First-principles data

formula & functional & remark & glass-limit thermal conductivity at room temperature from Cahill's formula [W/m-K] & high-temperature limit of the Cahill-Pohl minimum thermal conductivity [W/m-K] & longitudinal sound speed cL [km/s] & transverse sound velocity [km/s] \\
\hline
amorphous Ti65Al35 oxide & r2SCAN+rVV10 & a learned potential made the glass & 1.3 & 1.6 & 7.22 & 3.80 \\